Computed values

Cs3KRb2Se6 in Imm2; HSE06; computed E_gap: 2.28 eV